First-principles data

PET-OMAD-S (machine-learned potential) gives Sr2WO5 (space group C2/c) a shear modulus (Hill average) of 52.73 GPa, a Young's modulus (Hill average) of 131.8 GPa, a Poisson's ratio (Hill average) of 0.249, a longitudinal speed of sound in a polycrystal of 5.006 km/s, a transverse speed of sound in a polycrystal of 2.892 km/s and an elastic Debye temperature of 392.4 K.